First-principles data

r2SCAN meta-GGA gives NiAs-type IrSb a density of states within about 0.4 eV of the Fermi level of 0.458 states/eV per atom.

HSE06 hybrid DFT predicts that Bi substituting for Sn in a sheet of SnTeS₄ (site fraction 1/12) has a computed widest gap near the Fermi level of 1.377 eV and a largest spin moment on one atom of 0.055 μB.

HISS gives Si substituting for Se in cinnabar-type HgSe (P3₂21) (8.33% Si-doped) (remark: doubtful) a computed widest gap near the Fermi level of 0.615 eV. When undoped HgSe (F-43m) is measured, the band gap is 0.0 eV (zero-gap material).

DD-r²SCANH gives a neutral native Mn interstitial in monoclinic MnNa₂SiO₄ (Pc) (calculated in a cell of 32 atoms) a computed gap between filled and empty levels of 1.133 eV, a net spin moment of the cell of 23 μB and a largest spin moment on one atom of 4.307 μB.

r²SCAN+D3(BJ) gives In substituting for Hf in CdI2-type HfSe₂ (5.56% In-doped) a lattice constant a of 3.758 Å, a lattice constant c of 6.184 Å, a mean distance from the doped site to its 6 nearest neighbours of 2.746 Å and a change in volume per atom of -0.057 %.

WC predicts that the (100) surface of BaNbRhAs2 (I-4m2) (10.2 Å film) (remark: doubtful: it includes the strain energy of another functional's geometry) has a surface energy of 1.38 J/m².

DFT (PBEsol) gives orthorhombic Ca₂PF (Pmmn) a volume of 20.8 Å³ per atom.

MACE-MPA-0 (machine-learned potential) predicts that orthorhombic Zn₂CaSrO₄ (Pmn2₁) has a bulk modulus of 79 GPa.

optB86b-vdW gives a (001) film of Rh₃Zr₂Hf (slab thickness of about 15 Å, surface indexed in the ordered cell) a work function of 4.05 eV.

HSE03 predicts that Y substituting for Ba (site 1 of 2) in trigonal Ir₂ScBa₃O₉ (P-3m1) (site fraction 1/6) (remark: doubtful) has a net spin moment of the cell of 3 μB and a largest spin moment on one atom of 1.006 μB.

WC gives the (100) face of tetragonal Ga₃PtMg (I4mm) (3.8 Å slab) a computed band gap of 0.00 eV.

HISS predicts that a sheet of monoclinic As₂S₂Se (P2₁/c) (number of layers: 2) has a mean electron effective mass of 0.92 electron masses.

SevenNet-l3i5 (machine-learned potential) predicts that monoclinic Mn₁₆SiGe (C2/m) has a formation energy of -0.04 eV per atom.

HSE06 hybrid DFT gives monoclinic BeP₂ (C2/c) a computed band gap of 1.55 eV.

PET-OMat-S (machine-learned potential) predicts that neutral Al on the Ga site (site 1 of 4) in orthorhombic Al₃Ga₄As₇ (Imm2) (supercell size: 28 atoms, reference: pure elements) has a formation energy of -0.30 eV.

HSE06 hybrid DFT gives Ni substituting for Zn (site 4 of 4) in triclinic Zn₇Ir₃ (P-1) (site fraction 1/21) a density of states within about 0.4 eV of the Fermi level of 0.219 states/eV per atom.

HISS predicts that the (11-20) face of trigonal AgYSe₂ (P-3m1) (12.1 Å slab) has an electron affinity of 3.45 eV.

r2SCAN meta-GGA predicts that tetragonal Ti₂TaO₆ (P4₂/mnm) has a formation energy of -3.22 eV per atom.

HSE06 hybrid DFT predicts that a neutral O vacancy defect (site 2 of 3) in monoclinic MnLi₂TeO₆ (C2) (calculated in a cell of 30 atoms) (remark: doubtful: the cell isn't fully relaxed) has a computed widest gap near the Fermi level of 1.950 eV, a computed gap between filled and empty levels of 1.950 eV, a net spin moment of the cell of 9 μB and a largest spin moment on one atom of 2.726 μB.

r2SCAN meta-GGA predicts that the (11-20) face of trigonal Sn₄Ni₃Pt₂ (P3m1) (8.3 Å slab) has a mean distance to the nearest neighbour of 2.552 Å, a distance between the film's outermost nuclei of 6.951 Å and a shortest distance between two atoms of 2.457 Å.

rVV10 predicts that a neutral Pb vacancy defect (site 1 of 3) in orthorhombic Pb₄SSe₃ (Pmm2) (calculated in a cell of 32 atoms) (remark: doubtful) has a net spin moment of the cell of 0.424 μB and a largest spin moment on one atom of 0.038 μB.

r2SCAN meta-GGA gives MnMo5Ru2C4N4 (P3m1) (close pair) a density of states within about 0.4 eV of the Fermi level of 0.530 states/eV per atom.

r²SCAN+SOC predicts that orthorhombic Nb₃N (Pnma) has a computed band gap of 0.00 eV.

DFT (PBEsol) gives the (100) face of tetragonal Ga₂AuPdCa (P4/nmm) (8.4 Å slab) a work function of 3.92 eV.

r²SCAN+SOC gives trigonal InB₂P₂As (P3m1) a density of states within about 0.2 eV of the Fermi level of 0.107 states/eV per atom.

HSE06 hybrid DFT gives the (0001) surface of AmCl3 (P63/m) (6.2 Å film) a net magnetic moment of 1.50 μB per atom.

r2SCAN meta-GGA predicts that In substituting for Sb in Sn4SbAs2 (I-42m) (1 in 5) has a substitution energy of -0.26 eV.

r2SCAN meta-GGA gives stishovite (SiO₂) a hole mass (harmonic mean over directions) of 1.242 m_e.

r2SCAN meta-GGA predicts that Sn substituting for Bi in rhombohedral AlBiF₆ (R-3) (site fraction 1/4) has a lattice constant a of 5.173 Å, a lattice constant c of 14.10 Å, a mean distance from the doped site to its 6 nearest neighbours of 2.169 Å and a change in volume per atom of -1.569 %.

TASK gives the (100) face of tetragonal In₂Ir₂Sr (P4/nmm) (6.7 Å slab) a density of states within about 0.2 eV of the Fermi level of 0.467 states/eV per atom.

DFT-LDA gives Rh substituting for Ti in L12 TiIr3 (Pm-3m) (1 in 8) (remark: doubtful: it includes the strain energy of another functional's geometry) a substitution energy of 3.30 eV.

CHGNet 0.3.0 (machine-learned potential) predicts that monoclinic VHfO₄ (P2₁/c) (remark: without LO-TO splitting) has a highest zone-center phonon frequency of 722 cm⁻¹.